First-principles data

Br atom transfer from adsorbed SiBr$_2$Cl to the Si-terminated TaSi$_2$(10-12) surface, leaving SiBrCl* | harmonic transition-state theory on rev-vdW-DF2 (remark: this method missed its lab check on barriers) | log10 of the forward rate constant in s⁻¹ at 200 °C: 10.9 | log10 of the forward rate constant in s⁻¹ at 300 °C: 11.2 | log10 of the forward rate constant in s⁻¹ at 400 °C: 11.4 | log10 of the reverse reaction rate per site in s⁻¹ at unit coverages and 300 °C: 8.8
surface reaction CH$_3$NH_ads → CH$_3$_ads + NH_ads on Mo$_3$Si(110), Si termination | harmonic transition-state theory on RPBE//rev-vdW-DF2 | log10 of the forward rate constant in s⁻¹ at 200 °C: -8.1 | log10 of the forward rate constant in s⁻¹ at 300 °C: -4.5 | log10 of the forward rate constant in s⁻¹ at 400 °C: -1.9 | log10 of the reverse reaction rate per site in s⁻¹ at unit coverages and 300 °C: -7.7